orthorhombic Mg2Zn3O5 (space group Imm2, no. 44), -2.25% biaxial strain in the (001) plane, other dimensions held; DFT (PBEsol); strain energy 11.83 meV atom⁻¹; ⟨σ∥⟩ (tension positive) -7.120 GPa